diamond cubic silicon, pair made of a substitutional zinc atom and an interstitial fluorine atom, charge 0, spin 1/2, about Cs symmetry, nucleus: Si with 4 Si at 2.36 Å, 3.7 Å from the atom with the most spin, mean of 2 alike by PBEsol on HSE06 geometries (remark: the isotropic part lacks core polarization) -> isotropic hyperfine interaction with the ²⁹Si nucleus -9.41 MHz, ²⁹Si dipolar hyperfine coupling T (A∥ = a_iso + 2T) -3.16 MHz